DFT results

Mo(110), with half a layer of O in threefold hollows (2×1), one impact of a neutral 50 eV Ar atom, incident along the normal, on a line that passes 0.72 Å from O 1.1 Å above the top and 0.97 Å from Mo 0.1 Å below the top, slab at 0 K / r2SCAN+rVV10 on r2SCAN geometries (remark: not checked against measurements; one trajectory, not a mean) / lasting change in total energy on going from the undisturbed target and free incident particle to the relaxed target plus any departed particles at rest: 0.58 eV
single free-standing layer of hexagonal BN, one impact of a neutral 5 eV O atom, incident along the normal, on a line that passes 0.71 Å from B at the top and 0.73 Å from N at the top, slab at 0 K / RPBE on r2SCAN geometries (remark: not checked against measurements; one trajectory, not a mean) / residual energy change of the relaxed slab with the O and everything it emitted, at rest, versus the pristine slab and the isolated projectile: -1.33 eV
α-cristobalite SiO$_{2}$(101) bearing 4.9 single silanol groups per nm², one impact of a neutral 50 eV Ar atom, normal incidence aimed 0.60 Å from H and 1.31 Å from O, these being 0.1 Å above and 0.3 Å below the top respectively, slab at 0 K / r2SCAN (remark: not checked against measurements; a longer run might end differently; the slab is thin for this impact; one trajectory, not a mean) / residual energy change of the relaxed slab with the Ar and everything it emitted, at rest, versus the pristine slab and the isolated projectile: 6.67 eV
clean Si(100)-p(2×2) with buckled dimers, one impact of a neutral 25 eV C atom, normal incidence, impact line 1.79 Å from a top Si atom and 0.84 Å from another Si atom 1.4 Å below the top, slab at 0 K / RPBE on r2SCAN geometries (remark: not checked against measurements; not converged with the k-mesh; one trajectory, not a mean; too near zero to tell its sign) / residual energy change of the relaxed slab with the C and everything it emitted, at rest, versus the pristine slab and the isolated projectile: -0.26 eV
bare Cu(111), one impact of a neutral 50 eV Ar atom, incident at 30° from the normal, on a line that passes 0.53 Å from Cu at the top and 1.92 Å from Cu at the top, slab at 0 K / PBEsol on r2SCAN geometries (remark: not checked against measurements; one trajectory, not a mean) / lasting change in total energy on going from the undisturbed target and free incident particle to the relaxed target plus any departed particles at rest: 1.95 eV
bare W(110), one impact of a neutral 75 eV Ar atom, incident along the normal, aimed at a point 0.1 Å from the middle of the widest gap between the top atoms, on a line that passes 1.57 Å from W at the top and 1.73 Å from W at the top, slab at 0 K / r2SCAN (remark: not checked against measurements; an atom ended towards the impact's periodic image; a longer run might end differently; one trajectory, not a mean) / lasting change in total energy on going from the undisturbed target and free incident particle to the relaxed target plus any departed particles at rest: 3.53 eV
(2×1)-reconstructed Si$_{0.5}$Ge$_{0.5}$(100) surface with every dimer atom capped by a single Cl, one impact of a neutral 15 eV Ar atom, normal incidence, aimed 0.1 Å from the highest Si atom, on a line passing 0.64 Å from an Cl 1.9 Å above the top and 0.10 Å from an Si at the top, slab at 0 K / PBEsol on r2SCAN geometries (remark: not checked against measurements; a longer run might end differently; one trajectory, not a mean) / lasting change in total energy on going from the undisturbed target and free incident particle to the relaxed target plus any departed particles at rest: 2.80 eV
unterminated amorphous Al$_{2}$O$_{3}$, one impact of a neutral 15 eV Ar atom, normal incidence, impact line 0.79 Å from an O atom 0.6 Å below the top and 0.88 Å from an Al atom 1.2 Å below the top, slab at 0 K / RPBE on r2SCAN geometries (remark: not checked against measurements; one trajectory, not a mean; a learned potential made the glass) / lasting change in total energy on going from the undisturbed target and free incident particle to the relaxed target plus any departed particles at rest: 1.87 eV